Compound; Case; Functional; Remark; r(Hf–Cl) for the newly formed bond, product [angstrom]
pristine monoclinic HfO2(001); "etch step *HfCl2 + HCl(g) → *HfCl2-Cl + H (on 1 O), where Cl is shared with Hf (HCl splitting its H-Cl bond; once the site has reacted with 2 HCl), 1.06 nm² cell"; r2SCAN+rVV10; the surface is metastable, as it has a lower form; 2.50